With transition-state theory on r²SCAN+rVV10 (no better than guessing on published processes), we obtain for the initial uptake of bis(ethylcyclopentadienyl)ruthenium after the inhibitor acetic acid (100 Pa; a full layer wherever it stays) on Ru(0001) (bare) vs. β-Si3N4(0001) (OH: 6.0 nm⁻², NH: 6.0 nm⁻²) (precursor partial pressure 10 Pa) (remark: this method missed its lab check on sticking probabilities; first steps on ideal surfaces, not a film's selectivity; the slab has a lower form; this approach missed its lab check on selectivity; uptake on Ru(0001) is rough) a log₁₀ of the uptake selectivity ratio, Ru(0001) over hydroxylated Si3N4, at 150 °C of -16.1, a log₁₀ of the uptake selectivity ratio, Ru(0001) over hydroxylated Si3N4, at 250 °C of -14.3 and a log₁₀ of the uptake selectivity ratio, Ru(0001) over hydroxylated Si3N4, at 350 °C of -13.1.